Computed values

[SCAN0] Cs2SnCl4IBr (I4mm): formation energy referenced to the I4/mmm phases of Cs2SnCl4Br2 and Cs2SnCl4I2 = 3.320 meV atom⁻¹